Sn2GeSe6, sheet, +6% biaxial strain in its plane | LDA | lowest optical phonon at the zone centre (negative if imaginary): 55.78 cm⁻¹
BaBiSe2Br in I4mm | PBE | density of states within about 0.2 eV of the Fermi level: 0.255 states/eV per atom
In4Co3Au in #156 | MACE-MPA-0 (machine-learned potential) | volume: 18.5 Å³/atom
Ni6MgSi6 in #191 | PBE | largest spin moment on one atom: 0.000 μB